With DFT (r2SCAN), we obtain for Mn3Ru3Sn2 (space group P-6m2) a crystallographic density D_x of 9.41 g/cm³, a ΔE vs. competing phases of 170 meV atom⁻¹, a cohesive energy E_c of 4.43 eV/atom and a D(E_F) of 0.79 per eV per atom.